Simulation summary

compound & system & functional & remark & log10 of the rate of crossing the barrier in s⁻¹ (from the gas at 1 Torr, per free site, 100 °C) & log10 of the rate of crossing the barrier in s⁻¹ (from the gas at 1 Torr, per free site, 200 °C) & log10 of the rate of crossing the barrier in s⁻¹ (from the gas at 1 Torr, per free site, 300 °C) & log10 of the rate of crossing the barrier in s⁻¹ (from the gas at 1 Torr, per free site, 400 °C) & log10 of the rate constant of crossing the barrier in s⁻¹ (from the adsorbed state, 100 °C) & log10 of the rate constant of crossing the barrier in s⁻¹ (from the adsorbed state, 200 °C) \\
\hline
(101)-oriented alpha-cristobalite SiO$_{2}$ with a silanol number of 4.9 OH/nm2 (all single silanols) & reaction O-W(NtBu)2(NMe2)* + H2O2 → O-W(NtBu)2(OOH)* + HNMe2 (co-reactant's ligand exchange; following O-H* + W(NtBu)2(NMe2)2 → O-W(NtBu)2(NMe2)* + HNMe2; the grafted W is bonded to one O of the surface), 1.63 nm² cell & transition-state theory on r²SCAN+rVV10 & this method missed its lab check on barriers; the products lie above the transition state & 4.8 & 3.7 & 3.1 & 2.6 & 6.7 & 7.7 \\